{"compound": "monoclinic Ga4InAs3NSb", "space_group": "Cm", "method": "DFT-r2SCAN", "energy of mixing from InGa4As4Sb and InGa4N4Sb in the Cm structure [meV/atom]": 39.10}